Computed values

Al2CS (space group I-42d) / WC (remark: doubtful: it includes the strain energy of another functional's geometry) / E<sub>form</sub> -0.60 eV per atom
hexagonal GaMg<sub>2</sub>Rh (space group P6<sub>3</sub>/mmc) / rev-vdW-DF2 / electronic density of states near the Fermi level (within about 0.4 eV) 0.504 states/eV per atom